DFT results

With r2SCAN+rVV10, we obtain for a neutral vacant S site (Va_S) (site 3 of 3) in trigonal NbW2S3Se3 (P3m1, trigonal) (simulation box of 36 atoms) a mean outward shift of the defect site's first shell of neighbours of -0.046 Å and a largest shift of a host atom of 0.062 Å.
Calculations on a neutral vacant Ta site (Va_Ta) in tetragonal ordered TaW4.5Mo0.5 (I4/mmm, tetragonal) (simulation box of 24 atoms) with r2SCAN yield a mean outward shift of the defect site's first shell of neighbours of -0.043 Å and a largest shift of a host atom of 0.044 Å.